Computed values

Ga2 In1 (space group #139), +1% (001) biaxial strain by HSE12s (remark: doubtful: the k-mesh, or the interpolation on it, may be too coarse) -> volume per atom 22 Å³ per atom
Hg5 Pb3 S8 (space group #156) by PBEsol -> volume per atom 28 Å³ per atom